Simulation summary

Formula; Space group; Case; Method; Remark; Result
C; Fd-3m; Zn on C's site, net spin 2 μB at charge 0 and 1 μB at charge -1; r2SCAN; "the spin is unsure; this method missed its lab check"; "transition level above valence band (0/-1) 1.54 eV; transition level below conduction band (0/-1) 2.81 eV"
Cu (copper); Fm-3m, no. 225; cleavage through a sheet of Ag on Cu sites in the (111) plane, silver sheet concentration 9.04/nm², equivalent to 1 in every 2 primitive planar cells, neutral supercell, split at an interlayer distance of 2.06 Å; PBEsol on rescaled r²SCAN geometries; the same calculation in r2SCAN missed its lab check; "change in the relaxed work of separation per Ag atom (its segregation energy from the crystal to the new surface, negative if it embrittles) -0.45 eV; relative change in the relaxed work of separation (from the pure crystal's) -19.9 %"
aqueous reaction of water with the InAs model cluster InCl₂(H₂O)-AsH₂ that breaks the In–As bond; -; +3 explicit H2O, pure H2O, hydrolysis; ωB97M-V/SMD//B3LYP-D4; "this method missed its lab check; includes the metal's uptake of water; the metal may hold too few waters"; Gibbs energy of the product complex relative to the separated reactants (25 °C) 41.2 kJ/mol
alpha-cristobalite SiO₂ (101) surface carrying 4.9 × 10¹⁴ single silanols/cm²; -; "band of the rock of CH3 bonded to C (mixed with the C-C stretch of CH3 bonded to C; the 3rd highest in wavenumber of 5 such; 6 modes per cell) at the reacting site after the step O-H* + Hf(OiPr)4 → O-Hf(OiPr)3* + iPrOH, A_cell = 1.6 nm²"; r²SCAN+rVV10; "such values missed their lab check in r2SCAN+rVV10; the product may have lower forms"; "harmonic wavenumber (intensity-weighted mean) 930 cm-1; harmonic wavenumber with D in place of H 713 cm-1"